Computed values

Task: estimate the LDA result for V3Cr3Ge2 (space group Pmm2) (sheared by +3% between the [010] and [001] axes).
Answer: DOS near EF (about ±0.2 eV) 0.487 states/eV per atom

Q: What does HSE give for Ga2Sc4N3P3 (space group P3m1)?
A: The me* is 0.33 mₑ.

Q: What does GGA-PBEsol give for Co3PdNi4 (space group C2/m) (at 2.5 GPa)?
A: The V/N is 11 Å³/atom.

Q: What does EAM (force field) give for Co6PtPd (space group P4/mmm) (+2.4% [110] uniaxial strain)?
A: The longitudinal stress in uniaxial tension (+) or compression (−) is 3.329 GPa.

Q: What does HSE06+D3 give for C6H5BrN2 (space group P-1) (at 1 GPa)?
A: The V/N is 12 Å³/atom.

Q: What does PET-OMat-S+D3(BJ) (machine-learned potential) give for SnSSe (space group P63mc) (+2% biaxial strain in the (0001) plane)?
A: The strain energy is 7.759 meV atom⁻¹ and the mean in-plane stress σ∥ (positive = tensile) is 2.460 GPa.

Task: estimate the BEEF-vdW result for BiTaO4 (space group Cmc21) (remark: doubtful).
Answer: me* 1.07 mₑ

Task: estimate the SOGGA11 result for ZrTi2V6 (space group C2/m).
Answer: DOS near EF (about ±0.2 eV) 1.879 states/eV per atom

Task: estimate the r²SCAN result for Ba4Ti3Se10 (space group I4/mmm) (in the unit cell of Ba4Zr3Se10).
Answer: DOS near EF (about ±0.4 eV) 0.258 states/eV per atom

Task: estimate the HISS+SOC result for W2B (space group I4/mcm) (at 6 GPa).
Answer: calculated band gap 0.0 eV
In experiments on W2B (I4/mcm) at ambient pressure, the band gap is 0 eV (a metal, no gap).

Q: What does rev-vdW-DF2 give for LaGeTe3 (space group P-31m)?
A: The harmonic mean of the directional hole effective masses is 0.545 mₑ.

Q: What does PET-OMat-S (machine-learned potential) give for Ta4Co5 (space group I4/mmm)?
A: The V/N is 14 Å³/atom.